Simulation summary

Formula & System & Method & Remark & Result \\
\hline
one Ta solute atom at a substitutional site 1.9 Å under the FM Co(0001) surface & - & BEEF-vdW on rescaled rev-vdW-DF2 geometries & the same calculation in rev-vdW-DF2 missed its lab check on pure metals & E$_{sub}$ (Ta from Ta(s), Co to FM Co(s)) 0.08 eV; ΔE$_{seg}$ (this site minus the equivalent site at 4.0 Å depth) -0.07 eV \\
paratellurite (TeO$_{2}$) & tellurium-site iridium (Ir$_\text{Te}$) & r2SCAN with HSE06 band edges & such peaks were too low in GaN & PL peak position for radiative electron capture by the 0 charge state 1.44 eV \\
ordinary Si–O bond in the vicinity of the interface of amorphous La$_{2}$O$_{3}$ on amorphous SiO$_{2}$ & 2.7 Å into the amorphous SiO2 from interface 1, total charge 0, reaction: Si-O + HCl → Si-Cl + H-O & r2SCAN + transition-state theory with a kT/h prefactor & one path at one site in one model; not checked against measurements & log10(k$_{forward}$ [s⁻¹]), ZPE included, at 125 °C -24.2; log10(k$_{forward}$ [s⁻¹]), ZPE included, at 400 °C -8.8; log10(k$_{reverse}$ [s⁻¹]) at 125 °C, incl. ZPE -29.5; log10(k$_{reverse}$ [s⁻¹]) at 400 °C, incl. ZPE -12.0 \\
amorphous indium-zinc oxide (2:1 In:Zn) & O atom (neighbours Zn at 1.94 Å (which has 4 O), In at 2.17 Å (5 O), In at 2.28 Å (5 O), In at 2.33 Å (5 O)), defect-free, quenched sample 3, 1 eV broadening, energy scale calibrated to ZnO's measured peak & LAK with a full core hole on r2SCAN geometries & such values missed their lab check; a learned potential made the glass & O K-edge XANES onset energy at σ = 0.25 Mb 531.38 eV; center of mass of the O K-edge XAS spectrum between 528 and 548 eV 538.39 eV; oxygen K-edge absorption peak energy (1st of 4 peaks) 533.2 eV; O K-edge absorption peak energy (2nd of 4 peaks) 537.1 eV; O K-edge absorption peak energy (3rd of 4 peaks) 540.0 eV; photon energy of the 4th of 4 absorption maxima at the oxygen K edge 542.7 eV \\